Calculated properties

one K atom on suspended single-layer 1H-MoS₂ with one O substituting for S on the upper side (at the highest point of the minimum-energy path through the sheet) was studied in r2SCAN+rVV10, where its d_min(K–S) equals 2.60 Å and its sheet deformation energy equals 7.74 eV. one K atom on suspended single-layer 1H-WS₂ with one O substituting for S on the upper side (at the highest point of the minimum-energy path through the sheet) was studied in r2SCAN+rVV10, where its d_min(K–S) equals 2.56 Å and its sheet deformation energy equals 8.43 eV.